First-principles data

nickel monoboride(001) surface [Pnma, orthorhombic], 11.8 Å thick film / DFT-r2SCAN / mean distance to the nearest neighbour 1.903 Å / distance between the film's outermost nuclei 10.53 Å / shortest distance between two atoms 1.641 Å
PtPdTe2Se2 [P21/c], (010) surface, 16.3 Å film / DFT-r2SCAN / mean distance to the nearest neighbour 2.573 Å / distance between the film's outermost nuclei 14.68 Å / shortest distance between two atoms 2.462 Å